Computed values

crystal	symmetry	functional	bulk modulus B [GPa]
Mn<sub>2</sub>Fe<sub>4</sub>AlIn<sub>5</sub>	No. 139	PBEsol	102
Na4Ag2PSb	Amm2	PBEsol	30
NaLuTe<sub>2</sub>	No. 164	PET-OMat-S (machine-learned potential)	30
Ga4SiGeSe2	I-4	HISS	67
B<sub>2</sub>Ga<sub>2</sub>Al<sub>3</sub>As<sub>7</sub>	No. 160	PET-MAD-S 1.6 (machine-learned potential)	79
Pd<sub>3</sub>Ag<sub>3</sub>Sn<sub>2</sub>	No. 187	PBEsol	138
Sb<sub>4</sub>Te<sub>4</sub>I<sub>3</sub>Cl	No. 8	PET-OMat-S+D3(BJ) (machine-learned potential)	21
Cd4Zn2STe5	P3m1	PBEsol	45
BeMgCd<sub>2</sub>TeSe<sub>3</sub>	No. 8	PBEsol	52
Ru<sub>3</sub>PtGeSi<sub>3</sub>	No. 99	PET-MAD-S 1.6 (machine-learned potential)	202
InF3	R-3c	PBEsol	16
MgAgVO<sub>4</sub>	No. 82	PBEsol	54
YNi<sub>4</sub>Ga	No. 65	PET-OMat-S (machine-learned potential)	141
Pb2Ge3	R3m	PET-OMAD-S (machine-learned potential)	43
SrAg3Ga	I4mm	PBEsol	66
HfNbSi<sub>2</sub>As<sub>2</sub>	No. 99	PET-OMat-S (machine-learned potential)	131
BaPdGe2	R-3m	PBEsol	69
Hg<sub>2</sub>SnGeP<sub>4</sub>	No. 82	PBEsol	70
Mg2Cd4SeS3Te2	P1	r2SCAN	50
Ti4Mo4C3N	I4mm	MACE-MPA-0 (machine-learned potential)	231
Ti<sub>3</sub>Ge	No. 223	PET-OMAD-S (machine-learned potential)	117
TaTiSi<sub>2</sub>C<sub>4</sub>	No. 156	PET-OMAD-S (machine-learned potential)	193
VMn3Sn2C2	P3m1	PET-OMat-S (machine-learned potential)	122
In<sub>3</sub>GaAs<sub>3</sub>Sb	No. 160	PBEsol	54
WMnCoGa	I4/mmm	r2SCAN	244
NaSr<sub>2</sub>LaSe<sub>4</sub>	No. 10	PBEsol	45
CrNi<sub>5</sub>	No. 65	MACE-MPA-0 (machine-learned potential)	208
Ga<sub>5</sub>P<sub>2</sub>As<sub>2</sub>Sb	No. 44	PET-OMAD-S (machine-learned potential)	66
RuAl<sub>2</sub>	No. 62	PET-OMAD-S (machine-learned potential)	165
SrTa<sub>2</sub>Si<sub>2</sub>C	No. 123	MACE-MPA-0 (machine-learned potential)	127
Li2PbGeSe4	I-42m	rev-vdW-DF2	37
ZrTiCu	No. 129	PBEsol	125